Formula	Symmetry	System	Theory	Remark	Result
Al3Nb	I4/mmm	off-center substitutional H at the Al site, Al sublattice 4d, Strukturbericht D0_22	RPBE + defect scattering theory	not checked against measurements; only the initial slope, as a whole at.% may add far less; may not be converged with the cell's size	residual resistivity in the dilute limit (averaged over directions) 74.7 μΩ cm per at.%
NiSi	Pnma	Mg on Si's site	RPBE + defect scattering theory	not checked against measurements	residual resistivity in the dilute limit (averaged over directions) 6.20 μΩ cm per at.%
CaSi2	R-3m	interstitial O	LAK + defect scattering theory	not checked against measurements	residual resistivity in the dilute limit (averaged over directions) 26.7 μΩ cm per at.%
TiSi2	Fddd	interstitial Si, with a the shortest axis and c the longest	LAK + defect scattering theory	not checked against measurements; a host atom left its site as it relaxed; another form has nearly the same energy	residual resistivity in the dilute limit (averaged over directions) 8.90 μΩ cm per at.%
PtAl	P213	off-center O on Al's site	RPBE + defect scattering theory	not checked against measurements; only the initial slope, as a whole at.% may add far less; spin-orbit coupling would change it	residual resistivity in the dilute limit 129 μΩ cm per at.%
Cu2Al3	P-3m1	C_{i} center	RPBE + defect scattering theory	not checked against measurements	residual resistivity in the dilute limit (averaged over directions) 23.3 μΩ cm per at.%
Ni2Al3	P-3m1	off-center substitutional H at the Al site, aluminum site, Wyckoff 1a	LAK + defect scattering theory	not checked against measurements	residual resistivity in the dilute limit (averaged over directions) 12.7 μΩ cm per at.%
Mo3Si	Pm-3n	F_{i} center	LAK + defect scattering theory	not checked against measurements	residual resistivity in the dilute limit 14.9 μΩ cm per at.%
CoSi	P213	W_{Co} center	PBEsol + defect scattering theory	not checked against measurements; only the initial slope, as a whole at.% may add far less	residual resistivity in the dilute limit 674 μΩ cm per at.%
MoSi2	I4/mmm	Cl_{Si} center	RPBE + defect scattering theory	not checked against measurements; only the initial slope, as a whole at.% may add far less	residual resistivity in the dilute limit (averaged over directions) 154 μΩ cm per at.%
Pt2Al3	P-3m1	off-center substitutional C at the Al site, crystallographic position 2d, occupied by Al in the ideal crystal	RPBE + defect scattering theory	not checked against measurements	residual resistivity in the dilute limit (averaged over directions) 18.4 μΩ cm per at.%
Ag	Fm-3m	Pt_{Ag} center	LAK + defect scattering theory	spin-orbit coupling would change it	residual resistivity in the dilute limit 1.04 μΩ cm per at.%